Formula, Symmetry, Case, Functional, Remark, ¹⁷⁷Hf HFC principal value Aii (lowest in magnitude) [MHz], ¹⁷⁷Hf HFC principal value Aii (second largest in magnitude) [MHz], Largest-magnitude principal value of the ¹⁷⁷Hf hyperfine tensor [MHz]
monoclinic HfO2, P21/c, "Tc on Hf's site, charge -1, spin 1, about C1 symmetry, nucleus: Hf with 7 O at 2.04 to 2.24 Å, 3.33 Å from the atom with the most spin", HSE06 hybrid DFT, hardly checked against measurements for such a metal; the isotropic part lacks core polarization, 5.27, 5.53, 6.34